First-principles data

Formula & Space group & Case & Functional & Remark & Surface energy σ [J/m2] \\
\hline
TaTi2Si6(001) surface & C222, #21 & 6.5 Å thick film & r2SCAN+SOC & - & 2.1 \\
CoCu5Al & I4mm & (100) surface, 5.2 Å film & HSE06 & doubtful: it includes the strain energy of another functional's geometry & 1.4 \\
CoV8(110) surface & I4/mmm, #139 & 6.2 Å thick film & PBEsol & - & 3.1 \\
CuPt2(010) surface & Cmcm, #63 & 11.5 Å thick film & LDA & doubtful: it includes the strain energy of another functional's geometry & 2.7 \\
Pd2PtHf(100) surface & I4/mmm, #139 & 4.0 Å thick film & HSE06 & doubtful: it includes the strain energy of another functional's geometry & 2.0 \\
AuCu2 & I41/amd & (001) surface, 17.2 Å film & PBEsol & - & 1.4 \\
AgBaSi(11-20) surface & P63/mmc, #194 & 8.7 Å thick film & PBEsol & - & 0.8 \\
Co6Ta2B(111) surface & Fm-3m, #225 & 8.5 Å thick film & r2SCAN & doubtful & 2.6 \\
YGa3Al2 & P-3m1 & (10-10) surface, 7.8 Å film & PBEsol & - & 1.1 \\
Al2Fe2La2C(010) surface & C2/m, #12 & 4.2 Å thick film & r2SCAN+rVV10 & - & 1.6 \\
CdPb2S3(001) surface & Immm, #71 & 12.1 Å thick film & SevenNet-l3i5 (machine-learned potential) & - & 0.3 \\
Ag5Pd(100) surface & Cmmm, #65 & 4.0 Å thick film & EAM (force field) & - & 1.1 \\
Na5HCl4(11-20) surface & R-3m, #166 & 5.8 Å thick film & HSE06 & - & 0.3 \\
BiZr(001) surface & P213, #198 & 5.8 Å thick film & LDA & doubtful: it includes the strain energy of another functional's geometry & 0.7 \\
CrTaB4(11-20) surface & P6/mmm, #191 & 7.6 Å thick film & HSE06 & doubtful: it includes the strain energy of another functional's geometry & 3.4 \\
Nb3W & R-3m & (0001) surface, 5.6 Å film & PBEsol & - & 2.9 \\
ordered InAs0.5Sb0.5(110) surface & I-42d, #122 & 13.4 Å thick film & HSE06 & doubtful: it includes the strain energy of another functional's geometry & 0.5 \\
Si2GeN4(010) surface & P21/m, #11 & 5.9 Å thick film & MACE-MPA-0 (machine-learned potential) & - & 2.2 \\
SnCdEu(10-10) surface & P63mc, #186 & 16.9 Å thick film & PBEsol & - & 1.1 \\
BaMg2FeH8 & P-3m1 & (10-10) surface, 11.7 Å film & r2SCAN & - & 0.5 \\
In2PdIrBa(100) surface & P4/nmm, #129 & 4.7 Å thick film & PBEsol & - & 0.7 \\
NiIr3(11-20) surface & P-6m2, #187 & 4.0 Å thick film & HSE06 & doubtful: it includes the strain energy of another functional's geometry & 2.9 \\
Pt3Hf2(001) surface & I4/mmm, #139 & 21.8 Å thick film & PBEsol & - & 2.3 \\
Au5Ag2 & C2/c & (001) surface, 14.9 Å film & r2SCAN & - & 1.1 \\
Ni2YSiP(100) surface & I4mm, #107 & 7.7 Å thick film & MACE-MPA-0 (machine-learned potential) & - & 1.6 \\
TaRuCoGa & F-43m & (110) surface, 8.5 Å film & PBEsol & - & 2.2 \\
SrTe2(100) surface & I4/mcm, #140 & 3.5 Å thick film & PBEsol+D3 & doubtful: it includes the strain energy of another functional's geometry & 0.7 \\
Rh2Mg2Si(100) surface & P4/mbm, #127 & 12.1 Å thick film & PET-OMat-S (machine-learned potential) & - & 1.7 \\
Mg2Sc2Pd & I4/mmm & (110) surface, 9.2 Å film & r2SCAN-L & doubtful: it includes the strain energy of another functional's geometry & 1.0 \\
GaZn2NO2(100) surface & Cmc21, #36 & 14.4 Å thick film & PBEsol & - & 0.9 \\
AuKCl2(100) surface & C2/m, #12 & 4.1 Å thick film & r2SCAN & - & 0.1 \\
Ti2Te(001) surface & I4/mmm, #139 & 13.1 Å thick film & HSE06 & doubtful: it includes the strain energy of another functional's geometry & 2.4 \\